crystal, space group, case, theory, sphere-integrated magnetic moment of the topmost vanadium atoms [μB]
V₃La₅O₇S₆(011), "Pmmn, orthorhombic", "outermost layer S, subsurface O (out of OS), V (out of VO), half a layer of La, O (out of VO), LaOS, S (out of OS) and O", DFT (r2SCAN), 0.71